1. amorphous arsenic-selenium (35 at.% As and 65 at.% Se): r2SCAN with HSE06's shift (remark: a learned potential made the glass) index of refraction (n) for 1550 nm light 2.835
2. amorphous germanium-arsenic-selenium-sulfur (31 at.% Ge, 26 at.% As, 20 at.% Se and 23 at.% S): r2SCAN with HSE06's shift (remark: a learned potential made the glass) index of refraction (n) for 1550 nm light 3.060